First-principles data

We ran r²SCAN+rVV10//rev-vdW-DF2 on the elementary step Ir(acac)3* → Ir(CH3C(O)CC(CH3)O)(acac)2* + H* on Ir(211) with 1.1 acac nm⁻² preadsorbed (1.82 nm² cell, acac: acetylacetonate) (remark: the same calculation in rev-vdW-DF2 missed its lab check on clean surfaces' barriers) and found that its reaction barrier measured from the adsorbed reactant is 1.00 eV and its ΔΔE_TS (covered − clean, each vs. gas phase) is 1.16 eV.

We ran optB88-vdW//rev-vdW-DF2 on H2O* dissociation to OH* and H* on the Rh(111) surface at a Cp precoverage of 1.9 nm⁻² (slab cell with a surface area of 1.57 nm²) (remark: the same calculation in rev-vdW-DF2 missed its lab check on clean surfaces' barriers) and found that its reaction barrier measured from the adsorbed reactant is 0.81 eV, its E_a,rev (from separately adsorbed products) is 0.85 eV and its apparent activation energy relative to the gas-phase reactant is 0.35 eV.

We ran r²SCAN+rVV10//rev-vdW-DF2 on the reaction Ru(Me-amd)2(CO)2* → Ru(Me-amd)(CO)2* + Me-amd* on Ru(0001) precovered with 5.7 NH per nm² (1.59 nm² cell, Me-amd: N,N'-dimethylacetamidinate) (remark: the same calculation in rev-vdW-DF2 missed its lab check on clean surfaces' barriers) and found that its reaction barrier measured from the adsorbed reactant is 0.68 eV and its apparent activation energy relative to the gas-phase reactant is -3.44 eV.

We ran rev-vdW-DF2 on the Mo(acac)3* → Mo(CH3C(O)CC(CH3)O)(acac)2* + H* step on molybdenum (110) bearing 4.6 adsorbed CH3 per nm² (1.75 nm² cell, acac: acetylacetonate) (remark: this method missed its lab check on clean surfaces' barriers) and found that its reaction barrier measured from the adsorbed reactant is 0.57 eV and its ΔΔE_TS (covered − clean, each vs. gas phase) is 3.38 eV.